First-principles data

Zr2Ru3NiSi2Ge (Amm2)
functional: PET-OMat-S (machine-learned potential)
V/N: 15.3 Å3/atom

CsGeO6Cl (P312)
functional: DFT (r2SCAN)
V/N: 14.8 Å3/atom